First-principles data

Crystal; Case; Functional; Remark; Harmonic frequency ω [cm^-1]
OH-terminated α-cristobalite SiO2(101) with 4.9 single Si-OH groups per nm²; loss peak (mostly the O-H stretch of OH bonded to Ru and Si) in the infrared difference spectrum (after less before, reacting groups only, field normal to the surface, 20 cm-1 line width) of the step O-Ru(C5H5)* + HCOOH → O-Ru(O2CH)* + CpH (earlier: RuCp2 binds at O-H and loses Cp as CpH), cell covering 1.6 square nanometres; r2SCAN+rVV10; "such values missed their lab check in r2SCAN+rVV10; the product may have lower forms"; 3792